First-principles data

According to SevenNet-l3i5 (machine-learned potential), hexagonal C1 Hf3 [P6_322, #182] has a formation energy of -0.56 eV per atom.

At the HSE12s level, a neutral Pd vacancy in ScPdSi [P31m] (27-atom cell) shows a density of states within about 0.4 eV of the Fermi level of 0.416 states/eV per atom.

At the PET-OMAD-S (machine-learned potential) level, La replacing Sc (La_Sc) (7-fold site) in rhombohedral Ir3 Sc4 [R-3m, #166] (1 out of 16) shows a substitution energy of 1.40 eV.

According to DFT (r2SCAN), neutral Ta on the Ru site (Ta_Ru) (site 3 of 3) in monoclinic Nb1 Ru3 Ta5 W3 [Pm, #6] (calculated in a cell of 24 atoms) has a mean outward shift of the defect site's first shell of neighbours of 0.016 Å and a largest shift of a host atom of 0.034 Å.